Simulation summary

| formula | symmetry | theory | states at the Fermi level per eV per atom of its element (Ni 3d) | states at the Fermi level per eV per atom of its element (Ta 5d) | states at the Fermi level per eV per atom of its element (V 3d) | states at the Fermi level per eV per atom of its element (S 3p) |
|---|---|---|---|---|---|---|
| TaNiVS4 | Imma | r2SCAN | 0.71 | 0.44 | 0.43 | 0.11 |